Compound, Space group, System, Method, Remark, Result
In3TeSeS2, P-1, -, DFT-LDA, doubtful: it includes the strain energy of another functional's geometry, mixing enthalpy with respect to C2/m In3Se2S2 and C2/m In3Te2S2 -0.092 meV atom⁻¹
GaRuSr, P4/nmm, -, r²SCAN, -, formation energy per atom -0.32 eV per atom
RhZrAs(010), Pnma, 5.9 Å thick layer, r2SCAN+D3(BJ)+SOC, -, electron work function 4.17 eV
WSeTe, Pmmn, -, r2SCAN+rVV10, -, unit-cell edge length a 3.419 angstrom; b 13.87 angstrom; unit-cell parameter c 5.917 angstrom; mass density 9.243 g/cc; mean nearest-neighbour distance 2.594 angstrom; mean layer spacing 6.934 angstrom
Al5InSb6, Pm, "neutral antimony-site vacancy (site 2 of 6), 24-atom cell, chemical potentials of the pure elements", DFT-LDA, doubtful: it includes the strain energy of another functional's geometry, ΔE_f 3.08 eV
MoTi3C4(100), I4/mmm, 6.4 Å thick layer, r²SCAN, -, density of states N(E) averaged over approximately E_F ± 0.2 eV 0.205 states/eV per atom
Ti2Hf4CN5, P1, "neutral antisite carbon on the nitrogen sublattice (site 3 of 5), 24-atom cell, chemical potentials of the pure elements", r²SCAN, -, ΔE_f 1.27 eV
RhZrMg2(110), P4mm, 4.6 Å thick layer, HSE, -, calculated energy gap 0.00 eV